First-principles data

Within r2SCAN+rVV10, the band of the wag of SiH2 bonded to C and Si (mixed with the umbrella of SiH3 bonded to Si; one mode per cell) at the reacting site after the step Si2H6(g) → Si2H5* + H* (at the two atoms of one dimer (bare Si and bare C)) on clean Si(001)-2×1 (2.4 nm² cell) (remark: the product may have lower forms) is found to have an assigned motion's contribution to the vibrational band of 34 %.
Within r2SCAN+rVV10, the band of the rock of CH2 bonded to C and N (mixed with the rock of CH2 bonded to two C; bend of OH bonded to Si; the higher in wavenumber of 2 such; one mode per cell) at the reacting site after the step O-H* + SiMe3(NC4H8) → O-SiMe2(NC4H8)* + CH4 on OH-terminated amorphous SiO2 (4.1 OH nm⁻²) (1.5 nm² per periodic cell) (remark: one small patch, and a learned potential made the glass; the product may have lower forms) is found to have an assigned motion's contribution to the vibrational band of 38 %.